Relaxed structures from a DFT study of the etch step *Ga + *NH2 + HCl(g) → *Ga-Cl + NH3(g) (HCl turning NH2 into NH3) on GaN(10-10), with one NH2 on each top Ga and one H on each top N

They can include metastable forms, forms that only their symmetry keeps from distorting, and reference structures, such as a clean host or a free molecule. Many lattices were held, and may come from another functional. Learned potentials proposed many of the starting structures, and made any amorphous part.

A slab (1 Cl, 48 Ga, 37 H and 60 N atoms), relaxed in r2SCAN+rVV10 with the first 72 atoms held:
146
Lattice="10.8451 0 0 -4.9375 9.0948 0 0 0 30" pbc="T T F"
H 2.153 0.94 6
H 4.947 2.454 6.001
H 7.739 3.969 6
H -0.313 5.485 6.001
H 2.476 7.003 6
H 5.271 8.517 6.001
H 4.32 0.944 6.148
H 7.113 2.458 6.148
H -0.94 3.975 6.149
H 1.854 5.49 6.149
H 4.644 7.007 6.148
H -3.407 8.523 6.148
N 1.445 0.383 6.471
N 4.237 1.899 6.471
N 7.03 3.414 6.471
N -1.023 4.93 6.472
N 1.769 6.446 6.472
N 4.561 7.962 6.471
H 8.385 1.216 7.479
H 0.332 2.733 7.479
H 3.125 4.248 7.479
H 5.918 5.764 7.479
H -2.135 7.279 7.479
H 0.656 8.796 7.479
Ga 1.394 0.711 8.309
Ga 4.186 2.227 8.309
Ga 6.979 3.743 8.309
Ga -1.074 5.258 8.309
Ga 1.718 6.775 8.31
Ga 4.51 8.29 8.309
N 8.537 0.934 8.448
N 0.484 2.45 8.448
N 3.276 3.966 8.448
N 6.068 5.481 8.448
N -1.985 6.997 8.448
N 0.807 8.513 8.448
Ga 6.809 0.778 9.312
N 3.084 0.95 9.274
Ga -1.244 2.294 9.312
N 5.876 2.466 9.274
Ga 1.548 3.81 9.312
N 8.668 3.982 9.274
Ga 4.341 5.326 9.312
N 0.615 5.498 9.275
Ga -3.712 6.841 9.312
N 3.407 7.013 9.274
Ga -0.92 8.357 9.312
N 6.199 8.529 9.274
N 7.122 0.198 11.127
Ga 2.79 1.514 11.105
N -0.93 1.714 11.127
Ga 5.582 3.03 11.106
N 1.862 3.23 11.127
Ga 8.374 4.546 11.106
N 4.654 4.745 11.127
Ga 0.321 6.062 11.106
N -3.399 6.261 11.127
Ga 3.113 7.577 11.106
N -0.607 7.777 11.128
Ga 5.905 9.093 11.105
Ga 5.421 0.001 12.048
N 1.697 0.198 12.031
Ga 8.213 1.517 12.047
N 4.489 1.714 12.031
Ga 0.16 3.033 12.048
N 7.282 3.229 12.032
Ga 2.952 4.549 12.048
N -0.771 4.745 12.031
Ga 5.745 6.064 12.048
N 2.021 6.261 12.031
Ga -2.309 7.58 12.048
N 4.813 7.777 12.031
Ga 1.389 0.757 13.868
N 8.523 0.956 13.876
Ga 4.183 2.278 13.867
N 0.462 2.471 13.882
Ga 6.978 3.792 13.866
N 3.254 3.989 13.883
Ga -1.075 5.3 13.865
N 6.049 5.506 13.882
Ga 1.718 6.822 13.866
N -2.008 7.014 13.876
Ga 4.516 8.337 13.867
N 0.789 8.535 13.876
Ga 6.822 0.766 14.785
N 3.091 0.956 14.789
Ga 9.61 2.272 14.814
N 5.884 2.475 14.791
Ga 1.557 3.781 14.815
N 8.679 3.987 14.792
Ga 4.35 5.303 14.812
N 0.628 5.499 14.787
Ga 7.139 6.823 14.815
N 3.42 7.019 14.789
Ga -0.921 8.337 14.782
N 6.208 8.538 14.806
Ga -0.009 0.024 16.637
N 7.129 0.207 16.618
Ga 2.774 1.524 16.616
N 9.905 1.718 16.643
Ga 5.577 3.065 16.616
Ga 8.362 4.563 16.614
N 4.647 4.752 16.643
Ga 0.302 6.071 16.601
N -3.398 6.266 16.642
Ga 3.12 7.604 16.604
N -0.614 7.775 16.613
N 1.856 3.222 16.652
N 1.717 0.165 17.503
N 4.51 1.693 17.472
N 7.292 3.212 17.497
N -0.757 4.719 17.492
N 2.027 6.252 17.468
N 4.825 7.754 17.507
Ga 0.488 9.086 17.473
Ga 8.227 1.501 17.612
Ga 0.179 2.996 17.637
Ga 2.966 4.52 17.614
Ga 5.766 6.026 17.626
Ga -2.29 7.542 17.61
H 7.091 3.617 18.426
H -0.912 5.095 18.433
H 1.897 6.526 18.441
H 1.592 0.48 18.472
H 4.293 1.885 18.463
H 4.616 8.069 18.459
N 6.143 5.361 19.343
N -1.784 6.981 19.345
N 8.367 0.846 19.387
N 0.294 2.358 19.394
N 0.757 8.601 19.381
N 3.253 4.342 19.452
H 0.343 7.684 19.58
H 1.749 8.681 19.648
H 9.339 0.98 19.683
H 5.257 5.009 19.723
H -2.367 6.219 19.683
H 1.236 2.244 19.766
H 3.38 3.391 19.803
H 5.108 0.164 19.943
H 7.837 1.436 20.028
H 2.476 4.71 19.994
H 6.458 6.079 19.989
H -1.903 7.749 20.009
H -0.209 2.926 20.069
Cl 3.316 1.137 20.425

A slab (1 Cl, 48 Ga, 34 H and 59 N atoms), relaxed in r2SCAN+rVV10 with the first 72 atoms held:
142
Lattice="10.8451 0 0 -4.9375 9.0948 0 0 0 30" pbc="T T F"
H 2.153 0.94 6
H 4.947 2.454 6.001
H 7.739 3.969 6
H -0.313 5.485 6.001
H 2.476 7.003 6
H 5.271 8.517 6.001
H 4.32 0.944 6.148
H 7.113 2.458 6.148
H -0.94 3.975 6.149
H 1.854 5.49 6.149
H 4.644 7.007 6.148
H -3.407 8.523 6.148
N 1.445 0.383 6.471
N 4.237 1.899 6.471
N 7.03 3.414 6.471
N -1.023 4.93 6.472
N 1.769 6.446 6.472
N 4.561 7.962 6.471
H 8.385 1.216 7.479
H 0.332 2.733 7.479
H 3.125 4.248 7.479
H 5.918 5.764 7.479
H -2.135 7.279 7.479
H 0.656 8.796 7.479
Ga 1.394 0.711 8.309
Ga 4.186 2.227 8.309
Ga 6.979 3.743 8.309
Ga -1.074 5.258 8.309
Ga 1.718 6.775 8.31
Ga 4.51 8.29 8.309
N 8.537 0.934 8.448
N 0.484 2.45 8.448
N 3.276 3.966 8.448
N 6.068 5.481 8.448
N -1.985 6.997 8.448
N 0.807 8.513 8.448
Ga 6.809 0.778 9.312
N 3.084 0.95 9.274
Ga -1.244 2.294 9.312
N 5.876 2.466 9.274
Ga 1.548 3.81 9.312
N 8.668 3.982 9.274
Ga 4.341 5.326 9.312
N 0.615 5.498 9.275
Ga -3.712 6.841 9.312
N 3.407 7.013 9.274
Ga -0.92 8.357 9.312
N 6.199 8.529 9.274
N 7.122 0.198 11.127
Ga 2.79 1.514 11.105
N -0.93 1.714 11.127
Ga 5.582 3.03 11.106
N 1.862 3.23 11.127
Ga 8.374 4.546 11.106
N 4.654 4.745 11.127
Ga 0.321 6.062 11.106
N -3.399 6.261 11.127
Ga 3.113 7.577 11.106
N -0.607 7.777 11.128
Ga 5.905 9.093 11.105
Ga 5.421 0.001 12.048
N 1.697 0.198 12.031
Ga 8.213 1.517 12.047
N 4.489 1.714 12.031
Ga 0.16 3.033 12.048
N 7.282 3.229 12.032
Ga 2.952 4.549 12.048
N -0.771 4.745 12.031
Ga 5.745 6.064 12.048
N 2.021 6.261 12.031
Ga -2.309 7.58 12.048
N 4.813 7.777 12.031
Ga 1.394 0.759 13.865
N 8.521 0.955 13.881
Ga 4.186 2.276 13.869
N 0.464 2.472 13.881
Ga 6.978 3.79 13.864
N 3.255 3.987 13.88
Ga -1.074 5.301 13.868
N 6.048 5.503 13.877
Ga 1.716 6.825 13.864
N -2.005 7.016 13.879
Ga 4.513 8.336 13.867
N 0.786 8.538 13.882
Ga 6.823 0.761 14.8
N 3.093 0.956 14.797
Ga -1.234 2.274 14.813
N 5.889 2.471 14.793
Ga 1.556 3.788 14.807
N 8.675 3.983 14.787
Ga 4.349 5.306 14.803
N 0.63 5.506 14.788
Ga 7.138 6.82 14.809
N 3.415 7.019 14.787
Ga -0.92 8.334 14.799
N -4.631 8.538 14.79
Ga -0.007 0.013 16.616
N 7.123 0.2 16.642
Ga 2.766 1.525 16.617
N -0.927 1.715 16.643
Ga 5.587 3.062 16.612
N 1.854 3.224 16.645
Ga 8.36 4.565 16.61
N 4.647 4.746 16.629
Ga 0.31 6.078 16.61
N 7.432 6.261 16.631
Ga 3.118 7.592 16.612
N -0.617 7.781 16.64
N 1.715 0.167 17.518
N 4.501 1.702 17.483
N 7.303 3.195 17.51
N -0.764 4.729 17.459
N 2.041 6.231 17.496
N 4.836 7.747 17.477
Ga 0.483 9.093 17.516
Ga 8.248 1.476 17.628
Ga 0.161 3.022 17.599
Ga 2.971 4.504 17.597
Ga 5.752 6.033 17.609
Ga -2.301 7.522 17.628
H 4.375 2.027 18.446
H 7.125 3.583 18.446
H -0.976 5.137 18.388
H 1.855 6.566 18.446
H 4.59 8.151 18.398
H 1.506 0.522 18.459
N 8.683 0.698 19.279
N 6.065 5.383 19.349
N -1.952 6.722 19.281
N 0.422 2.546 19.414
N 3.355 3.92 19.356
H 2.86 3.082 19.645
H 5.33 4.718 19.595
H 9.51 1.048 19.746
H -2.75 6.227 19.67
Cl 0.72 8.596 19.669
H 1.021 3.246 19.845
H 7.932 0.596 19.95
H -0.458 2.65 19.916
H -1.516 7.295 19.992
H 3.193 4.612 20.081
H 6.042 6.105 20.065
